## Ba$_3$SnTe$_4$ (P4/mmm)
r2SCAN+rVV10 results
in-plane (ab) electron effective mass: 0.15 m_e
m$_e$* along c: 24 m_e

## BaCrO$_8$P$_2$ (C2/m)
r2SCAN+U results
electron m* (∥ a): 0.51 m_e
electron effective mass along the b axis: 4.7 m_e
electron effective mass perpendicular to the ab plane: 44 m_e

## KLi$_{12}$Na$_2$O$_{16}$RbSi$_4$ (I4/m)
r²SCAN results
in-plane (ab) electron effective mass: 0.54 m_e
m$_e$* along c: 0.57 m_e

## CaSnN2 (Pna21)
r²SCAN results
electron m* (∥ a): 0.28 m_e
m$_e$* along c: 0.28 m_e
electron effective mass along the b axis: 0.34 m_e

## B$_4$O$_9$Sn$_3$ (P2$_1$/c)
r²SCAN results
electron effective mass along the b axis: 1.0 m_e
m$_e$* at 2° from c: 1.1 m_e
electron effective mass m* along a direction tilted 2° from the reciprocal axis a*: 3.6 m_e

## Sr2SiO4 (Fddd)
r²SCAN results
electron effective mass along the b axis: 0.41 m_e
electron m* (∥ a): 0.43 m_e
m$_e$* along c: 0.50 m_e

## Cs2PbV2O7 (R-3m)
r²SCAN results
in-plane (ab) electron effective mass: 3.3 m_e
m$_e$* along c: 2.3 m_e

## K2ThBr8 (C2/m)
r2SCAN+rVV10 results
conduction-band effective mass at 11° from the a axis: 6.8 m_e
m$_e$* at 11° from the ab-plane normal: 27 m_e

## Rb4H2ClF (P2/m)
r2SCAN+rVV10 results
electron effective mass m* along a direction tilted 17° from the reciprocal axis a*: 0.50 m_e
electron effective mass along the b axis: 0.54 m_e
m$_e$* at 17° from c: 0.55 m_e

## CeFN (P4/nmm)
r²SCAN results
in-plane (ab) electron effective mass: 15 m_e
m$_e$* along c: 15 m_e

## PbFCl-type CaFI
r2SCAN+rVV10 results
in-plane (ab) electron effective mass: 1.2 m_e
m$_e$* along c: 1.1 m_e

## MgCdSe2 (Cm)
r2SCAN+rVV10 results
electron effective mass along the b axis: 0.17 m_e
m$_e$* along c: 0.18 m_e
electron effective mass perpendicular to the bc plane: 0.19 m_e

## Mn$_4$O$_9$P$_2$ (P2$_1$/c)
r2SCAN+U results
electron effective mass along the b axis: 0.48 m_e
electron effective mass m* along a direction tilted 21° from the reciprocal axis a*: 0.50 m_e
electron effective mass at 10° from [10$\bar{1}$]: 0.52 m_e

## AuHgO$_2$ (P$\bar{1}$)
r²SCAN results
m$_e$* at 13° from the ab-plane normal: 0.30 m_e
electron effective mass at 20° from [110]: 0.48 m_e
conduction-band effective mass at 18° from the a axis: 3.4 m_e

## sodium stannate (C2/c)
r²SCAN results
electron effective mass along the b axis: 0.34 m_e
electron m* (∥ a): 0.34 m_e
electron effective mass perpendicular to the ab plane: 0.40 m_e

## AuBiO$_2$ (C2/m)
r²SCAN results
m$_e$* at 22° from c: 0.28 m_e
electron effective mass along the b axis: 0.35 m_e
m$_e$* along [101]: 0.43 m_e

## Br$_6$SmSrTl (P$\bar{3}$1c)
r2SCAN+rVV10 results
in-plane (ab) electron effective mass: 1.7 m_e
m$_e$* along c: 1.2 m_e

## NdI2Br (C2/m)
r2SCAN+rVV10 results
conduction-band effective mass at 18° from the a axis: 0.86 m_e
electron effective mass along the b axis: 1.3 m_e
m$_e$* at 18° from the ab-plane normal: 1.5 m_e

## Cu2Ga2Te3Se (C2)
r2SCAN+rVV10 results
conduction-band effective mass at 19° from the a axis: 0.084 m_e
electron effective mass along the b axis: 0.097 m_e
m$_e$* at 19° from the ab-plane normal: 0.10 m_e

## Cl$_{12}$Cs$_4$CuP$_2$ (C2/m)
r2SCAN+rVV10 results
electron effective mass at 5° from [101]: 4.5 m_e
electron effective mass along the b axis: 5.2 m_e

## HgMg$_2$S$_4$Zn (I$\bar{4}$2m)
r²SCAN results
in-plane (ab) electron effective mass: 0.22 m_e
m$_e$* along c: 0.28 m_e

## C16H12N2O5 (P-1)
r2SCAN+rVV10 results
conduction-band effective mass at 14° from the a axis: 3.6 m_e
effective mass of electrons at an angle of 7° to the crystallographic b axis: 40 m_e

## FeO$_8$SbSr$_4$ (Cmmm)
r2SCAN+U results
electron m* (∥ a): 19 m_e
m$_e$* along c: 20 m_e

## Mg$_2$Na$_{14}$O$_9$ (P$\bar{3}$)
r²SCAN results
in-plane (ab) electron effective mass: 0.39 m_e
m$_e$* along c: 0.40 m_e